Computed values

[DFT (r2SCAN)] orthorhombic Ca2PtSi3 (#69), (110) facet: WF = 3.9 eV